First-principles data

| Formula | System | Theory | Remark | Mean F-Ti ICOHP for added F bonded to 2 Ti [eV] | ICOBI-derived mean bond order of F–Ti bonds formed by added F having 2 Ti in the first coordination shell |
|---|---|---|---|---|---|
| HF/TiO2(110) (rutile, 1.7 molecules nm⁻² adsorbed on the clean surface) | 1.15 nm² cell | r2SCAN+rVV10 | a rebuilt layer, which a real surface needn't reach; from a provisional projection; sensitive to the slab's thickness | -3.18 | 0.37 |